Task: estimate the rVV10 result for Zr2SeTe3 [P3m1].
Answer: volume 30.3 Å³/atom

Task: estimate the MACE-MPA-0 (machine-learned potential) result for NiIr [Imma, No. 74].
Answer: formation energy 0.06 eV/atom

Q: What does PW91 give for InGaO3 [R3c, No. 161] (biaxially strained by -3% in the (11-20) plane)?
A: The electron effective mass is 0.17 m_e.

Q: What does MACE-MPA-0 (machine-learned potential) give for SnGeSi2O8 [Pm]?
A: The volume is 9.5 Å³/atom.